[r²SCAN] AgPS(100) surface (space group #62), film thickness 11.8 Å: theoretical direct band gap = 0.595 eV
[GFN1-xTB (tight binding)] Ge3Si (space group P3m1): theoretical gap between the highest occupied and lowest unoccupied levels = 0.107 eV
[r²SCAN] Mg4Pd3Au(11-20) surface (space group #166), film thickness 6.7 Å: average DOS within approximately ±0.2 eV of the Fermi level = 0.384 states/eV per atom
[GGA-PBEsol] Hf5C4N (space group #87): V/N = 12.1 Å³/atom
[GGA-PBEsol] VSe (space group #63), substitutional Mo on the vanadium site (Mo_V), 1 in every 16 substituted: M_tot per cell = 1 μB, largest on-site spin moment = 2.003 μB
[r²SCAN] CaLaRh2Sn4 (space group #2): average bond length from La to its 13 closest atoms = 3.413 Å
[GGA-PBEsol] Ru3Ga2Al (space group Cmmm), (010) surface, 19.0 Å film: average DOS within approximately ±0.2 eV of the Fermi level = 0.956 states/eV per atom
[r²SCAN] titanite-type CaGe2O5 (space group C2/c), B substituting for Ge (4-fold site), 1 in 8: M_tot per cell = 1 μB, largest on-site spin moment = 0.382 μB